r2SCAN+rVV10 gives Au2Te3Ti (C2/m) an average volume of gold atoms by Bader partitioning of 23.8 Å^3, an average volume of titanium atoms by Bader partitioning of 11.2 Å^3 and an average volume of tellurium atoms by Bader partitioning of 31.4 Å^3.
r2SCAN+rVV10 gives Mo3Se2Te4 (P-6m2) an average volume of molybdenum atoms by Bader partitioning of 15.4 Å^3, an average volume of tellurium atoms by Bader partitioning of 31.1 Å^3 and an average volume of selenium atoms by Bader partitioning of 25.7 Å^3.
r²SCAN predicts that InNi2Sn4Y4 (C2/m) has an average volume of yttrium atoms by Bader partitioning of 17.3 Å^3, an average volume of nickel atoms by Bader partitioning of 17.5 Å^3, an average volume of indium atoms by Bader partitioning of 31.7 Å^3 and an average volume of tin atoms by Bader partitioning of 29.6 Å^3.
r2SCAN+rVV10 gives BrCl3Cs2Sr (Immm) an average volume of cesium atoms by Bader partitioning of 41.8 Å^3, an average volume of strontium atoms by Bader partitioning of 17.8 Å^3, an average volume of bromine atoms by Bader partitioning of 40.5 Å^3 and an average volume of chlorine atoms by Bader partitioning of 39.9 Å^3.
r²SCAN gives Ag4Au2Bi3 (C2/m) an average volume of silver atoms by Bader partitioning of 19.3 Å^3, an average volume of gold atoms by Bader partitioning of 22.6 Å^3 and an average volume of bismuth atoms by Bader partitioning of 26.4 Å^3.
r2SCAN+rVV10 gives HfSrTe3 (Pnma) an average volume of strontium atoms by Bader partitioning of 20.6 Å^3, an average volume of hafnium atoms by Bader partitioning of 15.0 Å^3 and an average volume of tellurium atoms by Bader partitioning of 40.9 Å^3.
r2SCAN+U predicts that Ag3MnF8 (C222) has an average volume of silver atoms by Bader partitioning of 19.7 Å^3, an average volume of manganese atoms by Bader partitioning of 6.2 Å^3 and an average volume of fluorine atoms by Bader partitioning of 14.9 Å^3.
r2SCAN+rVV10 predicts that FrGdSe2 (R-3m) has an average volume of francium atoms by Bader partitioning of 40.6 Å^3, an average volume of gadolinium atoms by Bader partitioning of 17.9 Å^3 and an average volume of selenium atoms by Bader partitioning of 37.6 Å^3.
r²SCAN gives RuScZn2 (I4/mmm) an average volume of scandium atoms by Bader partitioning of 10.0 Å^3, an average volume of ruthenium atoms by Bader partitioning of 20.3 Å^3 and an average volume of zinc atoms by Bader partitioning of 14.8 Å^3.
r²SCAN predicts that Cu15La2Mn2 (R-3m) has an average volume of lanthanum atoms by Bader partitioning of 20.6 Å^3, an average volume of manganese atoms by Bader partitioning of 12.5 Å^3 and an average volume of copper atoms by Bader partitioning of 13.7 Å^3.
r2SCAN+U gives MgNi2O3 (P-3m1) an average volume of magnesium atoms by Bader partitioning of 4.4 Å^3, an average volume of nickel atoms by Bader partitioning of 8.4 Å^3 and an average volume of oxygen atoms by Bader partitioning of 11.3 Å^3.
r²SCAN gives Nb8Ni2PdSb4 (I-42m) an average volume of niobium atoms by Bader partitioning of 15.9 Å^3, an average volume of nickel atoms by Bader partitioning of 13.8 Å^3, an average volume of palladium atoms by Bader partitioning of 20.2 Å^3 and an average volume of antimony atoms by Bader partitioning of 24.2 Å^3.
r²SCAN gives AsCoNi5 (P4/mmm) an average volume of cobalt atoms by Bader partitioning of 10.6 Å^3, an average volume of nickel atoms by Bader partitioning of 11.2 Å^3 and an average volume of arsenic atoms by Bader partitioning of 15.3 Å^3.
r²SCAN gives Ti3SnH (Pm-3m) an average volume of titanium atoms by Bader partitioning of 12.7 Å^3, an average volume of tin atoms by Bader partitioning of 28.2 Å^3 and an average volume of hydrogen atoms by Bader partitioning of 6.0 Å^3.
r²SCAN gives Ba2Au6InSi (R-3m) an average volume of barium atoms by Bader partitioning of 28.4 Å^3, an average volume of gold atoms by Bader partitioning of 27.0 Å^3, an average volume of indium atoms by Bader partitioning of 20.6 Å^3 and an average volume of silicon atoms by Bader partitioning of 10.6 Å^3.
r²SCAN gives Ge2Pd2U (I4/mmm) an average volume of uranium atoms by Bader partitioning of 21.9 Å^3, an average volume of palladium atoms by Bader partitioning of 18.2 Å^3 and an average volume of germanium atoms by Bader partitioning of 17.1 Å^3.
r²SCAN gives Ru3ScZr2 (P4/mmm) an average volume of scandium atoms by Bader partitioning of 10.2 Å^3, an average volume of zirconium atoms by Bader partitioning of 12.9 Å^3 and an average volume of ruthenium atoms by Bader partitioning of 22.0 Å^3.
r²SCAN gives MgFe3Rh4 (Pmmm) an average volume of magnesium atoms by Bader partitioning of 4.9 Å^3, an average volume of iron atoms by Bader partitioning of 10.5 Å^3 and an average volume of rhodium atoms by Bader partitioning of 18.2 Å^3.
r²SCAN gives sodium ditungstate (Na2W2O7) (Cmc2_1) an average volume of sodium atoms by Bader partitioning of 8.4 Å^3, an average volume of tungsten atoms by Bader partitioning of 8.9 Å^3 and an average volume of oxygen atoms by Bader partitioning of 14.7 Å^3.
r²SCAN gives O6SnSr2Zr (P2_1/c) an average volume of strontium atoms by Bader partitioning of 16.3 Å^3, an average volume of zirconium atoms by Bader partitioning of 9.8 Å^3, an average volume of tin atoms by Bader partitioning of 9.6 Å^3 and an average volume of oxygen atoms by Bader partitioning of 14.0 Å^3.
r2SCAN+rVV10 gives Ag2AuSiTe4 (I-42m) an average volume of silver atoms by Bader partitioning of 24.4 Å^3, an average volume of gold atoms by Bader partitioning of 28.8 Å^3, an average volume of silicon atoms by Bader partitioning of 17.2 Å^3 and an average volume of tellurium atoms by Bader partitioning of 35.5 Å^3.
r²SCAN predicts that Bi2RuZr6 (P-62m) has an average volume of zirconium atoms by Bader partitioning of 18.5 Å^3, an average volume of ruthenium atoms by Bader partitioning of 27.6 Å^3 and an average volume of bismuth atoms by Bader partitioning of 32.4 Å^3.
r2SCAN+rVV10 gives BiKRb2 (P6_3/mmc) an average volume of rubidium atoms by Bader partitioning of 36.6 Å^3, an average volume of potassium atoms by Bader partitioning of 28.7 Å^3 and an average volume of bismuth atoms by Bader partitioning of 85.7 Å^3.
r²SCAN predicts that AuCuRhZn (Pmmm) has an average volume of rhodium atoms by Bader partitioning of 16.1 Å^3, an average volume of copper atoms by Bader partitioning of 11.0 Å^3, an average volume of gold atoms by Bader partitioning of 18.0 Å^3 and an average volume of zinc atoms by Bader partitioning of 10.7 Å^3.
r²SCAN predicts that Au7Ca3Pd2 (R-3m) has an average volume of calcium atoms by Bader partitioning of 14.3 Å^3, an average volume of palladium atoms by Bader partitioning of 19.5 Å^3 and an average volume of gold atoms by Bader partitioning of 23.1 Å^3.
r²SCAN gives BiGa2Sc5 (I4/mcm) an average volume of scandium atoms by Bader partitioning of 14.3 Å^3, an average volume of gallium atoms by Bader partitioning of 30.1 Å^3 and an average volume of bismuth atoms by Bader partitioning of 41.7 Å^3.
r²SCAN predicts that Ca3Ni2Zn9 (Immm) has an average volume of calcium atoms by Bader partitioning of 13.6 Å^3, an average volume of nickel atoms by Bader partitioning of 16.5 Å^3 and an average volume of zinc atoms by Bader partitioning of 18.7 Å^3.
r2SCAN+U predicts that Li4NiSi2O7 (P1) has an average volume of lithium atoms by Bader partitioning of 3.0 Å^3, an average volume of nickel atoms by Bader partitioning of 11.1 Å^3, an average volume of silicon atoms by Bader partitioning of 2.8 Å^3 and an average volume of oxygen atoms by Bader partitioning of 15.7 Å^3.
r²SCAN predicts that Ba2Ga2Sn2Sr (Immm) has an average volume of barium atoms by Bader partitioning of 32.5 Å^3, an average volume of strontium atoms by Bader partitioning of 22.6 Å^3, an average volume of gallium atoms by Bader partitioning of 28.9 Å^3 and an average volume of tin atoms by Bader partitioning of 45.5 Å^3.
r²SCAN gives MnN4Nb2Sr (Cmcm) an average volume of strontium atoms by Bader partitioning of 14.7 Å^3, an average volume of manganese atoms by Bader partitioning of 8.9 Å^3, an average volume of niobium atoms by Bader partitioning of 11.3 Å^3 and an average volume of nitrogen atoms by Bader partitioning of 12.5 Å^3.
r2SCAN+rVV10 gives C14H15BrN2O (P2_1) an average volume of carbon atoms by Bader partitioning of 9.9 Å^3, an average volume of hydrogen atoms by Bader partitioning of 6.1 Å^3, an average volume of oxygen atoms by Bader partitioning of 15.4 Å^3, an average volume of nitrogen atoms by Bader partitioning of 15.5 Å^3 and an average volume of bromine atoms by Bader partitioning of 36.5 Å^3.
r2SCAN+U gives O6Sr2TaTi (P4/mmm) an average volume of strontium atoms by Bader partitioning of 16.1 Å^3, an average volume of titanium atoms by Bader partitioning of 7.3 Å^3, an average volume of tantalum atoms by Bader partitioning of 9.1 Å^3 and an average volume of oxygen atoms by Bader partitioning of 13.0 Å^3.